Computed values

At the ωB97M-V/SMD//B3LYP-D4 level, the first transition state in the aqueous cleavage of the Sn-O bond of Sn(OH)2F-OSn(OH)3 (a cluster model of SnO2) by H3PO4 (3 further explicit waters, etchant at 1 mol/L, a path on which the metal first binds the new group; at this point: Sn-O forms and H transfer) shows a Wiberg bond index (WBI) for the Sn-O bond to the departing group of 0.40, an IAO-derived charge of the tin center of 2.03 e, a leaving-oxygen IAO charge of -0.85 e and a Wiberg bond order of the Sn–O bond being formed of 0.06.
According to r2SCAN+rVV10, the Re_2 cluster on α-cristobalite SiO2(101) (2.4 OSiMe3/nm², 2.4 OH/nm²) (unreacted with the surface) (remark: this method missed its lab check; may include a change of the surface itself; an atom lies within the surface; rests on an intact structure that is metastable against reacting with the surface) has a relative energy of the upright or heaped isomer with respect to the flat-lying isomer of -0.36 eV.